{"compound": "Ru(0001) (clean surface)", "system": "Cl atom (bonded to Hf, and to 2 Ru of the surface; one of 2 alike) of intact adsorbed HfCp2Cl2, adsorption density 0.99 nm⁻²", "method": "PBEsol ΔSCF on r2SCAN+rVV10 geometries", "remark": "its lab check passed, but had no case like this; at best metastable, as a reacted form is lower", "Cl 2p3/2 core-level binding energy (CLBE, Fermi-level reference, aligned to one measured peak) [eV]": 199.29}
{"compound": "Ir(111)-(2×2) with 0.25 ML of O in fcc sites", "system": "Cl atom (bonded to 2 Ir of the surface) of reacted SiCl4 (split into Cl3Si (on Ir and O) and Cl (on Ir)), adsorption density 0.98 nm⁻²", "method": "PBEsol ΔSCF on r2SCAN+rVV10 geometries", "remark": "its lab check passed, but had no case like this; other products may be lower", "Cl 2p3/2 core-level binding energy (CLBE, Fermi-level reference, aligned to one measured peak) [eV]": 198.24}